Calculated properties

rev-vdW-DF2//r2SCAN+rVV10 gives the reaction Ga* + 3 F* + 2 CH4(g) → Ga vacancy + GaF(CH3)2(g) + 2 HF(g) at a top Ga atom (originally bonded to 3 F and 2 O) on fluorinated β-Ga2O3(010) with 11.6×10¹⁴ F/cm² (1.37 nm² cell) (remark: r2SCAN+rVV10 missed its lab check on which materials etch; the surface is metastable, as it has a lower form) a total reaction energy per atom removed of 5.46 eV. RPBE//r2SCAN+rVV10 predicts that the reaction Al* + 3 F* + 3 H2(g) → Al vacancy + AlH3(g) + 3 HF(g) at a top Al atom (originally bonded to 5 F) on α-AlF3(01-12) at its fivefold site (1.92 nm² cell) (remark: r2SCAN+rVV10 missed its lab check on which materials etch) has a total reaction energy per atom removed of 8.04 eV. RPBE//r2SCAN+rVV10 gives the reaction Hf* + 4 F* + 3 HNMe2(g) → Hf vacancy + HfF(NMe2)3(g) + 3 HF(g) at a top Hf atom (originally bonded to 6 F) on (100) HfF4 (1.52 nm² cell) (remark: r2SCAN+rVV10 missed its lab check on which materials etch) a total reaction energy per atom removed of 4.56 eV. RPBE//r2SCAN+rVV10 gives the reaction Hf* + 4 F* + 2 NH3(g) → Hf vacancy + HfF4(NH3)2(g) at a top Hf atom (originally bonded to 5 F and 1 O) on amorphous HfO2 (6.7 F nm⁻²) (1.19 nm² cell) (remark: not checked against measurements; one patch of a glass that a learned potential made; the surface is metastable, as it has a lower form) a total reaction energy per atom removed of 0.28 eV. r2SCAN+rVV10 gives the reaction Al* + 3 F* + 2 Hacac(g) → Al vacancy + AlF(acac)2(g) + 2 HF(g) at a top Al atom (originally bonded to 3 F and 3 O) on fluorinated α-Al2O3(0001), with 10.2 F per nm² (in a rebuilt form of the surface, 1.37 nm² cell) (remark: this method missed its lab check on which materials etch; the starting site has a lower form; the surface has many rebuilt forms, and lower ones may exist) a total reaction energy per atom removed of 3.62 eV. HSE06-D3(BJ)//r2SCAN+rVV10 gives the reaction Zn* + 2 F* + N2H4(g) → Zn vacancy + ZnF2(N2H4)(g) at a top Zn atom (originally bonded to 4 F and 1 O) on F-terminated wurtzite ZnO(10-10) with 11.9 F/nm² (1.34 nm² cell) (remark: not checked against measurements; the surface is metastable, as it has a lower form) a total reaction energy per atom removed of 1.57 eV. RPBE//r2SCAN+rVV10 predicts that the reaction Zr* + 4 F* + 2 Zn(C2H5)2(g) → Zr vacancy + ZrF2(C2H5)2(g) + 2 ZnF(C2H5)(g) at a top Zr atom (originally bonded to 6 F) on ZrF4 (β polymorph), (-111) surface (1.80 nm² cell) (remark: r2SCAN+rVV10 missed its lab check on which materials etch) has a total reaction energy per atom removed of 3.05 eV. HSE06-D3(BJ)//r2SCAN+rVV10 gives the etch reaction MgCl2(s) + 2 pyridine(g) → MgCl2(py)2(g) (py = pyridine) of MgCl2 (bulk) in R-3m (remark: only r2SCAN+rVV10 has a lab check's verdict) a total reaction energy per atom removed of 0.08 eV. r2SCAN+rVV10 gives the reaction Ga* + 3 F* + Sn(acac)2(g) → Ga vacancy + GaF2(acac)(g) + SnF(acac)(g) at a top Ga atom (originally bonded to 5 F) on GaF3(01-12) at its fivefold site (2.01 nm² cell) (remark: this method missed its lab check on which materials etch) a total reaction energy per atom removed of 3.44 eV. r2SCAN+rVV10 gives the reaction In* + 3 F* + 3 HBr(g) → In vacancy + InBr3(g) + 3 HF(g) at a top In atom (originally bonded to 3 O and 3 F) on fluorinated bixbyite In2O3(111), F areal density 3.4 × 10¹⁴ cm⁻² (1.78 nm² cell) (remark: this method missed its lab check on which materials etch) a total reaction energy per atom removed of 4.15 eV. r2SCAN+rVV10 predicts that the reaction Zn* + 2 F* + TMEDA(g) → Zn vacancy + ZnF2(TMEDA)(g) (TMEDA = tetramethylethylenediamine) at a top Zn atom (originally bonded to 5 F) on (110) ZnF2 (1.65 nm² cell) (remark: not checked against measurements) has a total reaction energy per atom removed of 2.09 eV. RPBE//r2SCAN+rVV10 predicts that the etch reaction SrF2(s) + CH4(g) → SrF(CH3)(g) + HF(g) of SrF2 (bulk) in Fm-3m (remark: only r2SCAN+rVV10 has a lab check's verdict) has a total reaction energy per atom removed of 5.95 eV. r2SCAN+rVV10 predicts that the reaction Ni* + 2 PF3(g) → Ni(PF3)2(g) at the added Ni atom (originally bonded to 3 Ni) on Ni(111) (one adatom) (1.30 nm² cell) (remark: not checked against measurements) has a total reaction energy per atom removed of -0.21 eV. HSE06-D3(BJ)//r2SCAN+rVV10 predicts that the reaction In* + 3 F* + CH4(g) → In vacancy + InF2(CH3)(g) + HF(g) at a top In atom (originally bonded to 6 F) on (01-12) InF3 (1.17 nm² cell) (remark: r2SCAN+rVV10 missed its lab check on which materials etch) has a total reaction energy per atom removed of 5.15 eV. rev-vdW-DF2//r2SCAN+rVV10 gives the etch reaction NiCl2(s) + Hacac(g) → NiCl(acac)(g) + HCl(g) of NiCl2 (bulk) in R-3m (remark: only r2SCAN+rVV10 has a lab check's verdict) a total reaction energy per atom removed of 1.89 eV. RPBE//r2SCAN+rVV10 predicts that the etch reaction 1/2 Y2O3(s) + 3 HCl(g) + PMe3(g) → YCl3(PMe3)(g) + 1.5 H2O(g) of bulk Y2O3 in Ia-3 (remark: only r2SCAN+rVV10 has a lab check's verdict) has a total reaction energy per atom removed of -0.90 eV. r2SCAN+rVV10 predicts that the reaction Cu* + 2 Cl* + 2 THF(g) → Cu vacancy + CuCl2(THF)2(g) at a top Cu atom (originally bonded to 4 Cl) on (001) CuCl2 (1.67 nm² cell) (remark: not checked against measurements; a lower magnetic state may exist) has a total reaction energy per atom removed of 1.87 eV. ωB97M-V//r2SCAN+rVV10 gives the reaction Al* + 3 F* + 2 H2(g) → Al vacancy + AlH2F(g) + 2 HF(g) at a top Al atom (originally bonded to 4 F and 2 O) on a-AlOF (in a rebuilt form of the surface, 1.39 nm² cell) (remark: r2SCAN+rVV10 missed its lab check on which materials etch; one site of one small amorphous model) a total reaction energy per atom removed of 8.66 eV. HSE06-D3(BJ)//r2SCAN+rVV10 gives the etch reaction HfO2(s) + 4 Hacac(g) → Hf(acac)4(g) + 2 H2O(g) of HfO2 (bulk) in P21/c (remark: only r2SCAN+rVV10 has a lab check's verdict) a total reaction energy per atom removed of 0.32 eV. r2SCAN+rVV10 predicts that the etch reaction CaF2(s) + Hacac(g) → CaF(acac)(g) + HF(g) of CaF2 (bulk) in Fm-3m has a total reaction energy per atom removed of 4.01 eV. rev-vdW-DF2//r2SCAN+rVV10 gives the reaction Hf* + 4 F* + CH3CN(g) → Hf vacancy + HfF4(CH3CN)(g) at a top Hf atom (originally bonded to 6 F) on HfF4(100) (1.52 nm² cell) (remark: not checked against measurements) a total reaction energy per atom removed of 1.95 eV. RPBE//r2SCAN+rVV10 predicts that the etch reaction ScF3(s) + 2 CH3OH(g) → ScF(OCH3)2(g) + 2 HF(g) of ScF3 (bulk) in Pm-3m (remark: only r2SCAN+rVV10 has a lab check's verdict) has a total reaction energy per atom removed of 3.58 eV. RPBE//r2SCAN+rVV10 predicts that the reaction Cu* + 2 HCl(g) + 2 NH3(g) → CuCl2(NH3)2(g) + H2(g) at the added Cu atom (originally bonded to 3 Cu) on Cu(111) (one adatom) (1.37 nm² cell) (remark: not checked against measurements) has a total reaction energy per atom removed of -1.22 eV. rev-vdW-DF2//r2SCAN+rVV10 predicts that the reaction Ti* + 4 CH3OH(g) → Ti vacancy holding 4 H + Ti(OCH3)4(g) at a top Ti atom (originally bonded to 5 O) on bare rutile TiO2(110) (1.15 nm² cell) (remark: r2SCAN+rVV10 missed its lab check on which materials etch; sensitive to the slab's thickness) has a total reaction energy per atom removed of -0.92 eV.